DFT results

- La2NiZnO6 (R-3): DFT-r2SCAN electron effective mass 1.29 m_e